Calculated properties

SnPbBa2Se3S (Pm, #6)
functional: optB88-vdW
compression modulus: 39 GPa